perovskite compound BaZrO₃, (111) film at -2% biaxial strain, space group P-1, pseudocubic axes a ≤ b ≤ c by DFT (PBEsol) (remark: not checked against measurements) -> lattice constant a 4.135 Å, lattice constant b 4.147 Å, lattice constant c 4.152 Å, volume per formula unit 71.15 Å³, mean bond angle at the anions that join octahedra 169.4 degrees, largest deviation of a cell angle from 90° 1.5 degrees
perovskite SrTiO₃/BaTiO₃ (110) superlattice, 2 and 2 cation planes in turn, stress-free, space group Pc, pseudocubic axes a ≤ b by DFT (PBEsol) (remark: not checked against measurements) -> lattice constant a 3.945 Å, lattice constant b 3.945 Å, lattice constant c 3.935 Å, volume per formula unit 61.23 Å³, mean bond angle at the anions that join octahedra 173.7 degrees, largest deviation of a cell angle from 90° 0.2 degrees
CuAl2-type AgIn₂ by DFT (r2SCAN) -> lattice constant a 6.9029 Å, lattice constant c 5.6418 Å [expt.: a = 6.883, c = 5.615 Å (CuAl2 type)]
anatase TiO₂ supercell of 16 formula units with 1 Ti replaced by Ba and 1 O vacancy, lowest arrangement found, stress-free, space group P1, the ideal anatase cell's axes a ≤ b by r2SCAN+rVV10 (remark: not checked against measurements; the anatase cell is partly reconstructed) -> lattice constant a 3.775 Å, lattice constant b 3.815 Å, lattice constant c 9.677 Å, volume per formula unit 34.82 Å³, largest deviation of a cell angle from 90° 1.8 degrees
perovskite (SrTiO₃)_4 containing 1 Sr-site La and 1 Ti-site Al, lowest arrangement found, (110) film at +2% biaxial strain, space group P1, pseudocubic axes a ≤ b by DFT-LDA (remark: not checked against measurements; for one orientation of the dopants) -> lattice constant a 3.835 Å, lattice constant b 3.835 Å, lattice constant c 3.902 Å, volume per formula unit 57.35 Å³, mean bond angle at the anions that join octahedra 169.5 degrees, largest deviation of a cell angle from 90° 2.0 degrees
anatase TiO₂ co-doped with 2 Al substituting for Ti and 2 interstitial H per 8 formula units, lowest arrangement found, stress-free, space group P21, the ideal anatase cell's axes a ≤ b by DFT (PBEsol) (remark: not checked against measurements) -> lattice constant a 3.709 Å, lattice constant b 3.709 Å, lattice constant c 9.637 Å, volume per formula unit 33.14 Å³, largest deviation of a cell angle from 90° 0.3 degrees
(Zn, W)-codoped w-GaN with Zn on 25% and W on 8.33% of cation sites, stress-free, one quasi-random Ga32Zn12W4N48 cell by r2SCAN+rVV10 (remark: not checked against measurements) -> lattice constant a 3.221 Å, lattice constant c 5.223 Å
rutile TiO2, (110) film at +3% biaxial strain, space group Ima2, the ideal rutile cell's axes a ≤ b by DFT (PBEsol) (remark: not checked against measurements) -> lattice constant a 4.627 Å, lattice constant b 4.627 Å, lattice constant c 3.027 Å, volume per formula unit 32.37 Å³, largest deviation of a cell angle from 90° 2.6 degrees
planar-constrained hexagonal h-GaN with 16.7% of the cations replaced by Zn and 8.33% by Ta, stress-free, one quasi-random Ga36Zn8Ta4N48 cell by r2SCAN+rVV10 (remark: not checked against measurements) -> lattice constant a 3.348 Å, lattice constant c 4.658 Å
perovskite compound GdScO₃, (001) film at +1% biaxial strain, space group P21/m, pseudocubic axes a ≤ b by DFT-LDA (remark: not checked against measurements) -> lattice constant a 3.943 Å, lattice constant b 3.943 Å, lattice constant c 3.878 Å, volume per formula unit 60.21 Å³, mean bond angle at the anions that join octahedra 141.1 degrees, largest deviation of a cell angle from 90° 3.0 degrees
polar orthorhombic (Pca21) Hf0.5Zr0.5O2 with Gd on 18.8% of the cation sites and compensating vacancies on 4.69% of the O sites, stress-free, one quasi-random Hf13Zr13Gd6O61 cell by hybrid DFT (HSE06) (remark: not checked against measurements; the polar phase is strongly distorted; a more distorted form of the stress-free polar phase is lower) -> lattice constant a 5.266 Å, lattice constant b 5.146 Å, lattice constant c 5.160 Å
rutile TiO₂ supercell (8 formula units) containing 1 oxygen vacancy and 2 In substituting for Ti, lowest arrangement found, stress-free, space group Imm2, the ideal rutile cell's axes a ≤ b by DFT (PBEsol) (remark: not checked against measurements) -> lattice constant a 4.696 Å, lattice constant b 4.696 Å, lattice constant c 3.073 Å, volume per formula unit 33.79 Å³, largest deviation of a cell angle from 90° 4.2 degrees
rocksalt-structured Ga₀.₇₅Sc₀.₂₅N with substitutional In at a cation fraction of 4.17%, stress-free, one quasi-random Ga34Sc12In2N48 cell by DFT-LDA (remark: not checked against measurements) -> lattice constant a 4.274 Å
perovskite compound SrSnO₃, (111) film at 0% biaxial strain, space group Pnma, pseudocubic axes a ≤ b ≤ c by DFT-LDA (remark: not checked against measurements) -> lattice constant a 3.999 Å, lattice constant b 4.011 Å, lattice constant c 4.011 Å, volume per formula unit 64.34 Å³, mean bond angle at the anions that join octahedra 155.7 degrees, largest deviation of a cell angle from 90° 0.2 degrees
perovskite compound SrHfO₃, (110) film at +2% biaxial strain, space group Pnma, pseudocubic axes a ≤ b by DFT (PBEsol) (remark: not checked against measurements) -> lattice constant a 4.077 Å, lattice constant b 4.077 Å, lattice constant c 4.153 Å, volume per formula unit 68.99 Å³, mean bond angle at the anions that join octahedra 157.0 degrees, largest deviation of a cell angle from 90° 2.1 degrees
polar orthorhombic (Pca21) HfO2 with Sb on 18.8% of the cation sites and compensating vacancies on 4.69% of the O sites, stress-free, one quasi-random Hf26Sb6O61 cell by DFT (r2SCAN) (remark: not checked against measurements) -> lattice constant a 5.339 Å, lattice constant b 5.082 Å, lattice constant c 5.124 Å
12.5% Si-substituted polar orthorhombic ZrO₂ (Pca21) with layer-by-layer dopant filling of adjacent cation planes normal to a, stress-free, Zr28Si4O64 cell by DFT (PBEsol) (remark: not checked against measurements) -> lattice constant a 5.193 Å, lattice constant b 5.009 Å, lattice constant c 5.049 Å
rock salt-type GaN:Zn,Mo (6.25% Zn, 2.08% Mo, relative to all cations), stress-free, one quasi-random Ga44Zn3MoN48 cell by DFT-LDA (remark: not checked against measurements) -> lattice constant a 4.195 Å
polar orthorhombic (Pca21) HfO2 with Ba on 6.25% of the cation sites and compensating vacancies on 3.12% of the O sites, (001) film at 0% biaxial strain, one quasi-random Hf30Ba2O62 cell by r2SCAN+rVV10 (remark: not checked against measurements) -> lattice constant a 5.278 Å, lattice constant b 5.013 Å, lattice constant c 5.103 Å
planar-constrained hexagonal h-AlN with 16.7% of the cations replaced by Ca and 16.7% by Si, stress-free, one quasi-random Al32Ca8Si8N48 cell by DFT-LDA (remark: not checked against measurements) -> lattice constant a 3.354 Å, lattice constant c 4.226 Å
ZB ZnO containing 4.17% magnesium (cation basis), stress-free, one quasi-random Zn46Mg2O48 cell by r2SCAN+rVV10 (remark: not checked against measurements) -> lattice constant a 4.539 Å
Heusler Cu₂HfAl [Fm-3m, no. 225] by DFT (r2SCAN) -> lattice constant a 6.160 Å [expt.: a = 6.172 Å (L2_1 (Heusler))]
delta-Ni2Al3 [P-3m1] by RPBE -> lattice constant a 4.0734 Å, lattice constant c 4.9448 Å [expt.: a = 4.04, c = 4.9 Å (D5_13 type)]
wz-AlN with Y on 16.7% of all cation sites, added plane by plane to adjacent (0001) layers, stress-free, Al40Y8N48 cell by DFT (PBEsol) (remark: not checked against measurements) -> lattice constant a 3.212 Å, lattice constant c 5.167 Å
LaRhSi [P2₁3, no. 198] by DFT (r2SCAN) -> lattice constant a 6.393 Å
polar Pca2₁ phase of HfO₂ with 6.25 cat.% Gd and 6.25 cat.% Ta, stress-free, one quasi-random Hf28Gd2Ta2O64 cell by DFT (r2SCAN) (remark: not checked against measurements) -> lattice constant a 5.260 Å, lattice constant b 5.050 Å, lattice constant c 5.076 Å
wurtzite GaN with Lu on 33.3% of the cation sites, (0001) film at -2% biaxial strain, one quasi-random Ga32Lu16N48 cell by DFT (PBEsol) (remark: not checked against measurements) -> lattice constant a 3.292 Å, lattice constant c 5.377 Å
(Mg, Zr)-codoped w-AlN with Mg on 16.7% and Zr on 16.7% of cation sites, (0001) film at -1% biaxial strain, one quasi-random Al32Mg8Zr8N48 cell by DFT (r2SCAN) (remark: not checked against measurements) -> lattice constant a 3.214 Å, lattice constant c 5.101 Å
polar orthorhombic (Pca21) Hf0.5Zr0.5O2 with uncompensated vacancies on 1.56% of the O sites, (111) film at -2% biaxial strain, one quasi-random Hf16Zr16O63 cell by DFT-LDA (remark: not checked against measurements) -> lattice constant a 5.151 Å, lattice constant b 4.965 Å, lattice constant c 4.971 Å
polar orthorhombic (Pca21) Hf₀.₅Zr₀.₅O₂ with Ba on 3.12% of the cation sites and compensating vacancies on 1.56% of the O sites, (001) film at -3% biaxial strain, one quasi-random Zr16Hf15BaO63 cell by DFT (PBEsol) (remark: not checked against measurements) -> lattice constant a 5.104 Å, lattice constant b 4.886 Å, lattice constant c 5.192 Å
Al₀.₆₇Sc₀.₃₃N (wurtzite), Hf content 18.8% of cation sites, compensating cation vacancies 6.25% of cation sites, stress-free, one quasi-random Al20Sc16Hf9N48 cell by DFT (r2SCAN) (remark: not checked against measurements) -> lattice constant a 3.477 Å, lattice constant c 4.623 Å
anatase TiO₂ supercell of 8 formula units with 2 Ti replaced by B and 1 O vacancy, lowest arrangement found, stress-free, space group P1, the ideal anatase cell's axes a ≤ b by DFT-LDA (remark: not checked against measurements; the anatase cell is probably only metastable) -> lattice constant a 3.682 Å, lattice constant b 3.786 Å, lattice constant c 9.403 Å, volume per formula unit 32.74 Å³, largest deviation of a cell angle from 90° 2.7 degrees